[HSE06 fit to orders, Monte Carlo] orthorhombic CoPt3O6 (space group Cmmm), transition: Néel: Néel temperature TN from a fit to HSE06 energies of magnetic orderings = 4 K